Calculated properties

According to r2SCAN+U, Ca8Mo15O32Se [No. 1] has a bulk modulus of 103 GPa.
According to DFT (r2SCAN), ZnAl10O16 [No. 160] has a bulk modulus of 214 GPa.